Calculated properties

r²SCAN+U run on SrPrCoO4 (I4mm) finished: bulk modulus B_0 = 166 GPa
r²SCAN+rVV10 run on Zr3GeO8 (I-42m) finished: bulk modulus B_0 = 224 GPa
r²SCAN run on MnNiAs (Pnma) finished: bulk modulus B_0 = 125 GPa
r²SCAN+rVV10 run on CoIn4 (Im-3m) finished: bulk modulus B_0 = 66 GPa
r²SCAN run on V2Ru3Si (Cmmm) finished: bulk modulus B_0 = 262 GPa
r²SCAN run on La2W2O9 (P-1) finished: bulk modulus B_0 = 103 GPa
r²SCAN+rVV10 run on Cs2NaSbCl6 double perovskite (Fm-3m) finished: bulk modulus B_0 = 24 GPa
r²SCAN run on InHf3N2 (P63/mmc) finished: bulk modulus B_0 = 184 GPa
r²SCAN run on RbCuHfSe3 (P21/m) finished: bulk modulus B_0 = 35 GPa
r²SCAN run on GeAsN3 (P21) finished: bulk modulus B_0 = 99 GPa
r²SCAN+U run on Ag2V2O7 (C2/c) finished: bulk modulus B_0 = 56 GPa
r²SCAN run on MnAl3 (I4/mmm) finished: bulk modulus B_0 = 80 GPa
r²SCAN run on Ca3La3Au4 (Amm2) finished: bulk modulus B_0 = 52 GPa
r²SCAN+rVV10 run on Sr2Ni (Pnma) finished: bulk modulus B_0 = 16 GPa
r²SCAN run on MgZr4C3 (R-3m) finished: bulk modulus B_0 = 124 GPa
r²SCAN run on Sc2GeS (R-3m) finished: bulk modulus B_0 = 86 GPa
r²SCAN+U run on Mn3Nb6O11 (P-3m1) finished: bulk modulus B_0 = 195 GPa
r²SCAN run on Ca2FeTaO6 (P21/m) finished: bulk modulus B_0 = 172 GPa
r²SCAN+rVV10 run on LiTaTeO6 (R3) finished: bulk modulus B_0 = 126 GPa
r²SCAN run on MnFe4Ga (P3m1) finished: bulk modulus B_0 = 140 GPa
r²SCAN+D4 run on sudovikovite (platinum diselenide) finished: bulk modulus B_0 = 42 GPa
r²SCAN run on ZnInAlSe4 (I-4) finished: bulk modulus B_0 = 39 GPa
r²SCAN run on ZnGaAlTe4 (I-4) finished: bulk modulus B_0 = 35 GPa
r²SCAN run on Mg2CdWO6 (P21) finished: bulk modulus B_0 = 158 GPa
r²SCAN+rVV10 run on Sc4SbS3 (P63/mmc) finished: bulk modulus B_0 = 98 GPa
r²SCAN run on half-Heusler ZrPtSn finished: bulk modulus B_0 = 146 GPa
r²SCAN+U run on CuCd(AsO4)(OH) (Pnma) finished: bulk modulus B_0 = 103 GPa
GGA-PBEsol run on La2ZnSnBi3 (P-4m2) finished: bulk modulus B_0 = 56 GPa
r²SCAN run on CuCrF6 (R-3) finished: bulk modulus B_0 = 54 GPa
r²SCAN+rVV10 run on carbon (Immm) finished: bulk modulus B_0 = 47 GPa [observed: C (diamond, Fd-3m): bulk modulus 443 GPa (298 K)]
r²SCAN+rVV10 run on RbCaAs (P63/mmc) finished: bulk modulus B_0 = 34 GPa
r²SCAN run on Ba3RhZn2 (Cmcm) finished: bulk modulus B_0 = 18 GPa